Calculated properties

Within rev-vdW-DF2, Al(CH<sub>3</sub>)<sub>3</sub>(a) → Al(CH<sub>3</sub>)<sub>2</sub>(a) + CH<sub>3</sub>(a) on fluorine-precovered ruthenium (0001) at 11.8 F nm⁻² (supercell area of 1.02 nm²) (remark: this method missed its lab check on clean surfaces' barriers; any barrier to entering the layer is left out; no saddle, as the path falls straight to the products; the top lies below the separated reactants or products) is found to have an energy of the highest point on the proposed path relative to the gas-phase reactant of -1.80 eV.
the dissociation of adsorbed Al(CH<sub>3</sub>)<sub>2</sub>Cl into adsorbed Al(CH<sub>3</sub>)Cl and CH<sub>3</sub> on Al-terminated Al<sub>3</sub>Ta(110) with 8.6 preadsorbed Cl atoms per nm² (supercell area of 1.4 nm²) was studied in rev-vdW-DF2 (remark: this method missed its lab check on clean surfaces' barriers; the layer has a lower arrangement that the search missed; the surface itself rearranges; may include a further rebuilding of the surface; no saddle, and the path may rise further), where its energy of the highest point on the proposed path relative to the gas-phase reactant equals 0.68 eV.